Simulation summary

Compound & Space group & Case & Functional & Result & observed \\
\hline
triclinic Ag$_5$Sn$_2$ & P$\bar{1}$ & - & r2SCAN & lattice parameter a 5.208 angstrom; unit-cell edge length b 7.245 angstrom; lattice constant c 7.705 angstrom & - \\
trigonal BaCuO$_2$ & P3$_1$21 & - & r2SCAN & lattice parameter a 5.691 angstrom; lattice constant c 6.942 angstrom; ρ 5.958 g/cm^3; mean distance to the closest neighbouring atom 2.057 angstrom; min. internuclear distance 1.852 angstrom & - \\
Mg4IrPdIn2 & P-6m2 & - & r2SCAN & lattice parameter a 4.633 angstrom; lattice constant c 8.393 angstrom; ρ 6.657 g/cm^3; mean distance to the closest neighbouring atom 2.713 angstrom; min. internuclear distance 2.675 angstrom & - \\
cubic Laves phase TaCr$_2$ & - & substitutional niobium impurity at the chromium site, 1 out of 16 & r2SCAN & lattice parameter a 6.945 angstrom; ⟨d⟩ from the doped site to its 6 NNs 2.535 angstrom; relative change in mean atomic volume 2.249 % & - \\
tetragonal HfTi$_4$N$_5$ & I4/mmm & substitutional bismuth impurity at the hafnium site, 1 out of 5 & r2SCAN & lattice parameter a 3.071 angstrom; lattice constant c 21.67 angstrom; ⟨d⟩ from the doped site to its 6 NNs 2.302 angstrom; relative change in mean atomic volume 2.217 % & - \\
MnNi5Se8 & I-4m2 & - & PBEsol & lattice parameter a 6.961 angstrom; lattice constant c 9.840 angstrom & - \\
monoclinic GaAlP$_2$ & P2$_1$/m & - & HSE06 & lattice parameter a 6.677 angstrom; unit-cell edge length b 3.857 angstrom; lattice constant c 6.833 angstrom; ρ 3.166 g/cm^3; mean distance to the closest neighbouring atom 2.297 angstrom; β (conventional cell) 109.0 ° & - \\
Hg5ZnTe6 & Pmm2 & Ga substituting for Hg (site 1 of 3), 1 in 10 & r2SCAN & lattice parameter a 4.563 angstrom; unit-cell edge length b 13.86 angstrom; lattice constant c 6.489 angstrom; ⟨d⟩ from the doped site to its 4 NNs 2.699 angstrom; relative change in mean atomic volume -0.383 % & - \\
orthorhombic Ca$_2$SnTe$_3$ & Immm & - & HSE06 & lattice parameter a 4.517 angstrom; unit-cell edge length b 6.377 angstrom; lattice constant c 13.60 angstrom; ρ 4.931 g/cm^3; mean distance to the closest neighbouring atom 3.189 angstrom; min. internuclear distance 3.188 angstrom & - \\
Pb7S3Se2Te2 & P1 & I substituting for Se (site 2 of 2), 1 in 4 & PBEsol & lattice parameter a 4.398 angstrom; unit-cell edge length b 9.720 angstrom; lattice constant c 10.62 angstrom; ⟨d⟩ from the doped site to its 6 NNs 3.274 angstrom; relative change in mean atomic volume 2.070 % & - \\
Ti3Zn3N & Fd-3m & - & r2SCAN & lattice parameter a 11.40 angstrom & - \\
cubic PtS & Fm$\bar{3}$m & - & r2SCAN & lattice parameter a 5.017 angstrom; ρ 11.95 g/cm^3; mean distance to the closest neighbouring atom 2.509 angstrom; S–neighbour distance averaged over the 6 closest atoms 2.509 angstrom & PtS (cooperite, P42/mmc): density 10.254 g/cm³ (298 K, X-ray diffraction) \\